DFT results

an O vacancy with added H near the interface of monoclinic HfO2(001) on amorphous SiO2, 0.2 Å into the monoclinic HfO2 from interface 1 by TASK (remark: one site in one model; a metastable level in HSE06; the defect moves or rebonds away from this site; includes a wider rearrangement of the stack; its depth differs with its charge; the same calculation in HSE06 missed its lab check) → CTL (+1/0) relative to the m-HfO₂ VBM 4.75 eV, CTL (0/-1) relative to the m-HfO₂ VBM 4.25 eV